Simulation summary

PBEsol+D3(BJ) gives cubic ordered SrTe0.75S0.25 [Pm-3m] (+1% uniaxial strain along [001]) a calculated E_g^dir of 1.746 eV. SevenNet-0 (machine-learned potential) predicts that monoclinic C1 Ge7 [Pm] (remark: doubtful: it relaxed to a cell whose proportions differ from the given one's by over 8%) has a Voigt–Reuss–Hill shear modulus of 19.61 GPa, a Hill-averaged Young's modulus of 52.78 GPa, a Poisson's ratio from the Hill-averaged bulk and shear moduli of 0.346, a H_V (empirical estimate) of 2.960 GPa, a polycrystalline longitudinal sound velocity of 3.907 km s⁻¹ and a transverse sound velocity v_t of the polycrystalline aggregate of 1.895 km s⁻¹. r2SCAN meta-GGA gives monoclinic Co2 Fe1 Ni1 Pt4 [P2/m] (remark: doubtful: it includes the strain energy of another functional's geometry) a heat of formation of -0.19 eV/atom. r2SCAN meta-GGA predicts that monoclinic Cs4 S3 Se2 Te1 [Cc] (P1 order with 38% unlike pairs) (remark: doubtful: a label or description may not fit the structure that was computed) has a heat of formation of -0.97 eV/atom.